Si(111) with one H on each top Si atom, etch step (*Si)GeI3 + H(g) → *Si• + GeHI3(g) (H• breaking the last Ge-Si back bond, from the Ge side), 1.15 nm² supercell | RPBE//r²SCAN+rVV10 (remark: r2SCAN+rVV10 missed its lab check on barriers; its electronic state is in doubt; semilocal DFT tends to lower or remove radicals' barriers) | reverse activation barrier relative to the adsorbed products: 1.46 eV | overall barrier including desorption (largest rise from any state to a later one): 0.28 eV
Ge DB backed by three O atoms near the Ge(001)/GeO₂ interface, 3.7 Å into the amorphous GeO2 from interface 2, total charge 0, reaction: Ge-H + H2O → Ge-OH + H2 | RPBE (remark: one path at one site in one model; the products have a lower arrangement; not checked against measurements) | Ea,rev: 1.68 eV | energy difference between final and initial states, E_f − Ei: 0.92 eV
clean (001)-oriented slab of monoclinic HfO₂, etch step *HfBr2 + HBr(g) → *HfBr2-Br + H (on 1 O) (HBr splitting its H-Br bond; once the site has reacted with 2 HBr), 1.06 nm² supercell | HSE06-D3(BJ)//r²SCAN+rVV10 (remark: not checked against measurements; other bonds change too; the product isn't quite the equation's; the surface is metastable, as it has a lower form) | reverse reaction barrier: 1.17 eV
α-cristobalite SiO2(101) with 4.9 single silanols per nm², etch step (*O)3Si(NH2) + HCl(g) → (*O)3SiCl + NH3(g) (HCl replacing NH2), 1.63 nm² cell | HSE06-D3(BJ)//r²SCAN+rVV10 (remark: r2SCAN+rVV10 missed its lab check on barriers; a higher saddle may lie on the way; the saddle covers only a later part of the step; the saddle covers only part of the step) | Ea,rev (from adsorbed products): 0.36 eV
Si(001)/Si₄O₅N₂ interface, Si dangling bond (backed by three Si, a centre of the Pb family) near the interface, 0.9 Å into the Si from interface 1, total charge 0, reaction: Si• + H2 → Si-H + H | HISS (remark: one path at one site in one model; the released atom ends up bonded, not free; the same calculation in HSE06 missed its lab check) | Ea,rev: 0.42 eV
O-vacancy defect near the interface of an amorphous Al₂O₃ film on amorphous InGa₃Zn₂O₈, 0.8 Å into the amorphous InGa3Zn2O8 from interface 2, total charge 0, reaction: the O vacancy + H2 → 2 H on its cations | HISS (remark: one path at one site in one model; not checked against measurements) | Ea,rev: 1.61 eV
N DB with three Ga back bonds near the Al₂O₃/(0001) GaN interface, 1.0 Å into the GaN from interface 2, the N face, (000-1), of GaN against Al2O3, total charge +1, reaction: among the atoms of N-H + H on an anion, a step that breaks N-H, O-H, Al-O, Al-O and Al-O and forms N-H, O-Al and O-H | HISS (remark: one path at one site in one model; a more direct path may be much lower; more than one step, with one saddle converged; not checked against measurements) | Ea,rev: 1.77 eV
In dangling bond (back-bonded to two P and one O) near the Al₂O₃/In-terminated InP(001) interface, 0.4 Å into the InP from interface 2, the lower cation-terminated (001) face of InP against Al2O3, total charge 0, reaction: In-H → bare In + H in a nearby bond | r2SCAN (remark: one path at one site in one model; the bonds that change differ from those named; the products have a lower arrangement; not checked against measurements) | Ea,rev: 0.91 eV | energy difference between final and initial states, E_f − Ei: 0.29 eV
N3≡Ga• dangling bond near the Si₃N₄/Al₀.₂₅Ga₀.₇₅N polar-face interfaces, 0.6 Å into the Al0.25Ga0.75N from interface 1, the metal face, (0001), of Al0.25Ga0.75N against Si3N4, total charge 0, reaction: Ga• + H2 → Ga-H + H | HSE06 (remark: one path at one site in one model; the released atom ends up bonded, not free; an end point may not be fully relaxed; more than one step, with one saddle converged; not checked against measurements) | Ea,rev: 0.10 eV
near-interface Si dangling bond with one O and two Si back-bonds at SiO₂-covered Si₀.₇₅Ge₀.₂₅(001) strained to Si, 0.7 Å into the Si0.75Ge0.25 from interface 2, total charge 0, reaction: Si• + H2O → Si-OH + H | HSE06 (remark: one path at one site in one model; the released atom ends up bonded, not free; an end point may not be fully relaxed; more than one step, with one saddle converged; not checked against measurements) | Ea,rev: 1.03 eV
regular O site near the interface between amorphous InGa₃Zn₂O₈ and amorphous HfO₂ on top of it, 1.4 Å into the amorphous InGa3Zn2O8 from interface 1, total charge +1, reaction: O-H → H on another O, sought towards the channel's middle | HSE06 (remark: one path at one site in one model; the products have a lower arrangement; not checked against measurements) | Ea,rev: 0.18 eV | energy difference between final and initial states, E_f − Ei: -0.05 eV
interfacial Ge dangling bond (Si₂Ge back-bonds) at SiO₂ on unstrained Si₀.₅Ge₀.₅(001), 0.5 Å into the Si0.5Ge0.5 from interface 2, total charge 0, reaction: Ge• + H2 → Ge-H + H | r²SCAN+rVV10 (remark: one path at one site in one model; the released atom ends up bonded, not free; the same calculation in HSE06 missed its lab check) | Ea,rev: 0.92 eV
a-InGaZnO₄, surface OH number density = 6.9 per nm², etch step *In + *OH + HF(g) → *In-F + H2O(g) (HF turning OH into H2O, with its F going to In), 1.16 nm² supercell | r²SCAN+rVV10 (remark: not checked against measurements; a higher saddle may lie on the way; one patch of a glass that a learned potential made; the saddle covers only a later part of the step; the saddle covers only part of the step; the surface is metastable, as it has a lower form) | reverse activation barrier relative to the adsorbed products: 0.11 eV
O-vacancy defect near the interface of an amorphous Al₂O₃ film on amorphous InGaZn₄O₇, 2.1 Å into the amorphous Al2O3 from interface 2, total charge +2, reaction: H in the O vacancy + H on a nearby anion → the vacancy + H2 | HSE06 (remark: one path at one site in one model; the products have a lower arrangement; not checked against measurements) | Ea,rev: 0.29 eV | energy difference between final and initial states, E_f − Ei: 1.13 eV
amorphous Si3N4 with 4.3 NH2 and 4.3 NH per nm², etch step (*N)3Si(NH2) + HF(g) + H2O(g) → (*N)3SiF + H2O(g) + NH3(g) (HF replacing NH2, with H2O as the proton's relay), at the Si that starts bonded to N at 1.72, N at 1.75, N at 1.77 and N at 1.77 Å, whose 1.72 Å bond breaks, 1.16 nm² cell | RPBE//r²SCAN+rVV10 (remark: r2SCAN+rVV10 missed its lab check on barriers; a barrierless path may exist; a higher saddle may lie on the way; its edge-sharing tetrahedra may be unusually reactive; one patch of a glass that a learned potential made; one site of one small amorphous model; the saddle covers only a later part of the step; the saddle covers only part of the step; the surface is metastable, as it has a lower form) | Ea,rev (from adsorbed products): 1.64 eV